DFT results

[HSE06 on r2SCAN geometries] amorphous oxide with a metal composition of In:Ga:Zn = 3:1:1, Ga atom (bonded to 4 O; 2.65 Å from the defect) at interstitial H (charge +1; as a hydroxyl; nearest metals In at 2.6 Å, Ga at 2.7 Å, In at 2.7 Å, In at 2.9 Å and In at 3.0 Å) (remark: such values missed their lab check; a learned potential made the glass): ⁷¹Ga quadrupolar coupling constant C_Q = -13.5 MHz
[r²SCAN] indium gallium oxide (amorphous, 1 In per 1 Ga), In atom (bonded to 5 O; 3.83 Å from the defect) at an O vacancy holding one H (charge -1; as H on metal; the missing O was bonded to 4 In; nearest metals In at 2.0 Å, In at 2.1 Å, In at 2.3 Å, In at 2.4 Å and In at 3.8 Å) (remark: not checked against measurements; a learned potential made the glass; it may ionize in a larger cell; metals trap two of the electrons, and in HSE06 such forms are almost never as stable as charge +1; without the cell's charged background, about 0.2 eV higher per unit of positive charge; with the core hole its sign may differ): initial-state In 1s core-level binding energy shift relative to the In average in the defect-free film = -0.22 eV, change in the atom's initial-state In 1s binding energy on introducing the defect = -0.08 eV